With LAK on r2SCAN geometries, we obtain for an O atom (bonded to 2 In and 1 Ga; 3.79 Å from the defect) at an O vacancy holding one H (charge -1; as H on metal; the missing O was bonded to 4 In; nearest metals In at 1.9 Å, In at 2.0 Å, In at 2.5 Å, In at 2.7 Å and Ga at 3.6 Å) in InGaZnO4 in a low-density amorphous state at 5.53 g/cm³ (remark: such values missed their lab check; a learned potential made the glass; metals trap two of the electrons, and in HSE06 such forms are almost never as stable as charge +1; includes a lasting rearrangement of the glass) a quadrupole coupling C_Q of ¹⁷O of 6.39 MHz.